DFT results

| Crystal | Symmetry | System | Functional | Remark | Result | expt. |
|---|---|---|---|---|---|---|
| monoclinic ClIZr | C2/m | substitutional bromine impurity at the chlorine site, with 12.5% bromine | HSE06+D3(BJ) | - | calculated widest band gap in the vicinity of the Fermi level 1.080 eV; calculated gap between the highest occupied and lowest unoccupied levels 1.080 eV | - |
| tetragonal AlIn$_6$Sb$_7$ | I$\bar{4}$m2 | neutral antimony vacancy (site 1 of 4), vs. pure elements, 28 atoms/cell | AM05 | doubtful: it includes the strain energy of another functional's geometry | formation energy 2.0 eV | - |
| Mg3BN3 | P4/mmm | Cd substituting for B, 1 in 4 | HSE06 | - | calculated widest band gap in the vicinity of the Fermi level 1.549 eV; calculated gap between the highest occupied and lowest unoccupied levels 0.000 eV; net spin magnetic moment per cell 1 μ_B; largest single-site spin moment (m$_{max}$) 0.210 μ_B | - |
| orthorhombic Al$_2$Cu$_2$Pt$_3$Ru | Fmmm | - | r²SCAN | - | mean Ru–neighbor distance (12 nearest neighbors) 2.732 Å | - |
| MgCd3Zn2O6 | Pm | neutral Zn-on-Cd antisite (site 2 of 3), 24-atom cell, from the pure elements | SevenNet-0 (machine-learned potential) | - | formation energy -0.9 eV | - |
| orthorhombic silver fluoborate | Cmcm | substitutional chlorine impurity at the fluorine site (site 1 of 2), site fraction 1/24 | PBEsol | - | calculated widest band gap in the vicinity of the Fermi level 2.737 eV; calculated gap between the highest occupied and lowest unoccupied levels 2.737 eV | - |
| tetragonal CaCuGa$_2$Pt(100) surface | P4/nmm | 4.3 Å thick film | r²SCAN | - | specific surface energy 1.1 J/m2 | - |
| monoclinic Ag$_2$Au$_6$Cu$_2$Mn | C2/m | - | MACE-MPA-0 (machine-learned potential) | - | isotropic shear modulus μ (Hill approximation) 27.54 GPa; E$_{VRH}$ 76.60 GPa; Γ-point frequency of the computational cell's topmost phonon branch 175.4 cm-1; energy relative to the composition-weighted average of MnAu$_8$Cu$_2$ and MnAg$_8$Cu$_2$ in their C2/m forms -18.28 meV atom⁻¹; ν$_{VRH}$ 0.391; isotropic aggregate V$_P$ 3.285 km/s | - |
| orthorhombic Pb$_8$SSe$_5$Te$_2$ | F222 | - | HSE06 | - | mean atomic volume 30 Å^3/atom | - |
| tetragonal BiPd$_5$Se | P4/mmm | substitutional lead impurity at the bismuth site, site fraction 1/4 | HSE06 | doubtful: it includes the strain energy of another functional's geometry | substitution energy E$_{sub}$ -0.2 eV | - |
| M-type lutetium orthotantalate | - | substitutional rhenium impurity at the lutetium site, site fraction 1/4 | optB86b-vdW | doubtful: it includes the strain energy of another functional's geometry | substitution energy E$_{sub}$ 9.9 eV | - |
| LaHO2 | P21/m | - | TPSS | - | mean atomic volume 13 Å^3/atom | - |
| monoclinic Ca$_3$InPt$_8$ | Cm | substitutional scandium impurity at the calcium site (next to 4 Ca and 12 Pt), site fraction 1/9 | HSE06 | - | DOS within ~0.4 eV of E$_F$ 0.388 states/eV per atom | - |
| wurtzite cadmium(II) telluride | - | substitutional silicon impurity at the tellurium site, site fraction 1/18 | r2SCAN+SOC | doubtful: it includes the strain energy of another functional's geometry | substitution energy E$_{sub}$ 3.6 eV | - |
| hexagonal AlNNbTi | P$\bar{6}$m2 | neutral niobium antisite on the aluminum site (next to 6 Al and 6 Ti), 32-atom supercell | HSE06 | - | DOS within ~0.4 eV of E$_F$ 0.356 states/eV per atom | - |
| hexagonal Ge$_3$Sc$_{10}$Te$_3$ | P$\bar{6}$2m | neutral germanium antisite on the tellurium site, vs. pure elements, 32 atoms/cell | AM05 | doubtful: it includes the strain energy of another functional's geometry | formation energy 0.1 eV | - |
| tetragonal GaIr$_2$SiSr$_2$ | P4mm | - | HSE06 | - | DOS within ~0.4 eV of E$_F$ 0.410 states/eV per atom | - |
| triclinic zinc metatitanate(010) surface | P$\bar{1}$ | 9.7 Å thick film | HSE06 | - | calculated VBM–CBM gap 5.1 eV | bulk ZnTiO3 (R-3): band gap = 3.06 eV |
| Hf3MnIr2 | P4/mmm | neutral B interstitial, 24-atom cell, from the pure elements | MACE-MPA-0 (machine-learned potential) | - | formation energy 0.2 eV | - |
| Pt3Ni5Ge5Si3 | Cm | neutral Ge vacancy (site 2 of 4), 32-atom cell | r²SCAN | doubtful: the average over energy may be far from the value at the Fermi level itself, and can even change the other way | DOS within ~0.4 eV of E$_F$ 0.316 states/eV per atom | - |
| pyrite-type magnesium dioxide | - | substitutional rhodium impurity at the magnesium site, site fraction 1/8 | PBEsol | - | lattice constant a 4.853 Å; mean distance between the dopant and its 6 nearest neighbours 2.059 Å; volumetric strain based on volume per atom 1.029 % | - |
| orthorhombic Cd$_4$SSe$_3$ | Pmm2 | substitutional phosphorus impurity at the sulfur site, site fraction 1/4 | PBEsol+D3 | doubtful: it includes the strain energy of another functional's geometry | substitution energy E$_{sub}$ 2.4 eV | - |
| Sc6Sn2O | Fm-3m | (111) surface, 20.5 Å film | LDA | - | DOS within ~0.2 eV of E$_F$ 1.293 states/eV per atom | - |
| Ga2AlN3 | Pm | Mg substituting for Al (site 2 of 2), 1 in 8 | PBEsol | - | substitution energy E$_{sub}$ 3.1 eV | - |
| hexagonal Hg$_2$U(11$\bar{2}$0) surface | P6/mmm | 10.1 Å thick film | MS-B86bl | - | DOS within ~0.2 eV of E$_F$ 1.695 states/eV per atom; degree of spin polarisation around E$_F$ 51.36 %; largest single-site spin moment (m$_{max}$) 3.048 μ_B | - |
| rhombohedral B$_2$HgO$_6$Sn | R$\bar{3}$ | neutral boron vacancy, 40-atom supercell | LDA | - | net spin magnetic moment per cell 3 μ_B; largest single-site spin moment (m$_{max}$) 0.798 μ_B | - |
| IrSn$_2$ | - | (311) surface slab, approximately 8 Å thick, with Ge on the outermost Sn sites | BEEF-vdW | - | E$_{vac}$ − E$_F$ 4.8 eV | - |
| triclinic Pb$_7$STe$_6$ | P$\bar{1}$ | substitutional aluminum impurity at the lead site (site 4 of 4), site fraction 1/14 | rMS-RPBEl | doubtful: it includes the strain energy of another functional's geometry | substitution energy E$_{sub}$ 0.2 eV | - |
| Ge$_2$Pt$_2$Zn | - | (11$\bar{2}$0) surface slab, ~9 Å thick, indexed on the ordered crystal's axes, outermost Pt replaced by Pd | PBEsol | - | mean nearest-neighbor separation 2.535 Å; thickness between the outermost atoms 6.518 Å; substituent–host nearest-neighbor distance in the film 2.511 Å | - |
| BaTl2MoWO8 | R3m | - | SevenNet-0 (machine-learned potential) | - | Γ-point frequency of the computational cell's topmost phonon branch 877.9 cm-1 | - |
| rhombohedral Pd$_3$S$_8$ | R$\bar{3}$ | substitutional selenium impurity at the sulfur site (4-fold site), site fraction 1/24 | GAM | - | DOS within ~0.4 eV of E$_F$ 0.495 states/eV per atom | - |
| Sc2W2C3 | C2/m | (001) surface, 5.2 Å film | LDA | doubtful: it includes the strain energy of another functional's geometry | specific surface energy 2.5 J/m2 | - |